Simulation summary

| Formula | Space group | System | Theory | Remark | net magnetic moment μ [μ_B/atom] |
|---|---|---|---|---|---|
| Fe2H2TiZr | Amm2 | - | DFT (PBE) | - | 0.09 |
| Mn2Ni5Pt | Pmmm | cell parameters taken from Mn2CoNi5 | DFT (PBE) | - | 1.09 |
| Co5Pd2 | C2/m | (100)-plane biaxial strain: +3%, cell clamped out of plane | DFT (PBEsol) | - | 1.33 |
| V3WS8 | Imm2 | on the lattice of Mo3WS8 | PBE+D3(BJ) | - | 0.15 |
| NiO | R-3m | +1.2% axial strain in the [0001] direction | DFT-LDA | - | 0.00 |
| PbCaFeNbO6 | F-43m | - | LAK | not the ground state | 0.50 |
| HfNb2O8Ti | Pmmm | - | DFT (PBEsol) | - | 0.03 |
| S2V | - | 2D slab, cell parameters taken from MoS2 | HSEsol | - | 0.33 |